Computed values

DFT-r2SCAN predicts that V6AuGa (C2/m) has a formation energy of -0.1 eV/atom.
DFT-r2SCAN predicts that Mn2Co2NiRhAl2 (P-4m2) has a formation energy of -0.5 eV/atom.
r²SCAN+rVV10 predicts that BaBiAs (P21/m) has a formation energy of -0.9 eV/atom.
DFT-r2SCAN gives Y3CoIn3Si2 (P-62m) a formation energy of -0.6 eV/atom.